Simulation summary

Zn$_{2}$Cd$_{4}$S$_{3}$Se$_{3}$ in P$\bar{3}$m1; DFT-PBE (remark: doubtful); density of states within about 0.4 eV of the Fermi level: 0.148 states/eV per atom
cubic palladium diselenide, (110) in-plane biaxial strain of -1.5%; DFT (LDA); density of states within about 0.4 eV of the Fermi level: 0.574 states/eV per atom; energy relative to the unstrained cell: 3.536 meV/atom; mean in-plane stress, positive in tension: -1.873 GPa
Al$_{2}$Hf$_{8}$C$_{3}$N$_{3}$ in P$\bar{3}$m1; DFT-PBE; density of states within about 0.4 eV of the Fermi level: 0.336 states/eV per atom
Al$_{11}$NiTa$_{4}$ in C222, (001) in-plane biaxial strain of -2%; DFT-PBE; density of states within about 0.4 eV of the Fermi level: 0.365 states/eV per atom